First-principles data

According to HSE06 on r²SCAN geometries, a Ga atom (bonded to 4 O; 3.52 Å from the defect) at an O vacancy holding one H (charge -1; as H on metal; the missing O was bonded to 1 In, 1 Ga and 1 Zn; nearest metals Ga at 1.8 Å, Zn at 1.9 Å, In at 2.6 Å, Ga at 2.8 Å and Ga at 3.4 Å) in underdense amorphous InGaZnO₄ of density 5.53 g/cm³ (remark: such values missed their lab check; a learned potential made the glass; metals trap two of the electrons, and in HSE06 such forms are almost never as stable as charge +1) has a quadrupole coupling C_Q of ⁷¹Ga of -14.6 MHz.